Computed values

BaThTa2O8 (barium thorium tantalum oxide) (I-4) by r2SCAN meta-GGA => D_calc 8.07 g/cm³, signed distance to the hull of all other phases (positive above) 110 meV atom⁻¹, cohesive energy 7.29 eV/atom
As2O3 (P4122) by r2SCAN+D4 => D_calc 4.74 g/cm³, signed distance to the hull of all other phases (positive above) 172 meV atom⁻¹; vs experimental value: As2O3 (phase not stated): density 3.865 g/cm³ (289 K, specific gravity 60/60 F)
antimony oxysulfide (Pnma) by r2SCAN+D4 => D_calc 4.59 g/cm³, signed distance to the hull of all other phases (positive above) 65 meV atom⁻¹; vs experimental value: Sb2OS2 (kermesite, P-1): density 4.68 g/cm³
intermetallic Hf2Pd2In (P4/mbm) by DFT (PBE) => D_calc 11.74 g/cm³, signed distance to the hull of all other phases (positive above) 10 meV atom⁻¹, cohesive energy 5.13 eV/atom, D(E_F) 0.52 per eV per atom
HfWC2 (hafnium tungsten carbide) (P6_3/mmc), nonmagnetic calculation by r2SCAN meta-GGA => D_calc 14.35 g/cm³, cohesive energy 8.00 eV/atom, D(E_F) 0.03 per eV per atom
Ti5AuN2 (titanium gold nitride) (Cmmm) by r2SCAN meta-GGA => D_calc 7.20 g/cm³, signed distance to the hull of all other phases (positive above) 9 meV atom⁻¹, cohesive energy 5.80 eV/atom, D(E_F) 0.55 per eV per atom
Rb3Au3P2 (rubidium gold phosphide) (R-3m) by DFT (PBE) => D_calc 6.10 g/cm³, signed distance to the hull of all other phases (positive above) -119 meV atom⁻¹, cohesive energy 2.81 eV/atom
intermetallic La4Mg4Pb5 (I4/mmm) by r2SCAN meta-GGA => D_calc 6.88 g/cm³, cohesive energy 3.38 eV/atom, D(E_F) 0.24 per eV per atom
Hf3Ru3Ge2Sb (P-62m) by r2SCAN meta-GGA => D_calc 11.94 g/cm³, cohesive energy 6.06 eV/atom, D(E_F) 0.375 per eV per atom
FeBe2H6 (P-31m) by r2SCAN meta-GGA => D_calc 2.32 g/cm³, signed distance to the hull of all other phases (positive above) 267 meV atom⁻¹, cohesive energy 2.73 eV/atom
GeS2 (Fdd2) by r2SCAN meta-GGA => D_calc 2.82 g/cm³, cohesive energy 3.66 eV/atom; vs experimental value: density 2.94 g/cm³ (orthorhombic, single crystal); GeS2 (phase not stated): cohesive energy 3.63 eV per atom (heats of formation)
Tl2HgPdF6 (thallium mercury palladium fluoride) (Fm-3m) by r2SCAN meta-GGA => D_calc 8.00 g/cm³, signed distance to the hull of all other phases (positive above) 36 meV atom⁻¹, cohesive energy 3.08 eV/atom